Computed values

Formula & Symmetry & Case & Theory & Remark & Result \\
\hline
InBPSb & P3m1 & - & hybrid DFT (HSE06) & - & V/N 21.6 A^3/atom \\
Hf3TaNi2 & Fmm2, #42 & - & DFT (PBEsol) & without LO-TO splitting & ω_max(Γ) 263 1/cm \\
PdIn & Pm-3m & Fe substituting for Pd, 6.25% Fe & DFT (PBEsol) & doubtful & total spin moment per cell 2.465 μ_B \\
MoCr3Rh4 & I4/mmm, #139 & (1 0 0) surface, 7.5-Å-thick slab & DFT (r2SCAN) & not the ground state; doubtful: the run may have ended in a false, metastable or unconverged electronic or spin state & spin polarisation in the vicinity of the Fermi level 27.21 % \\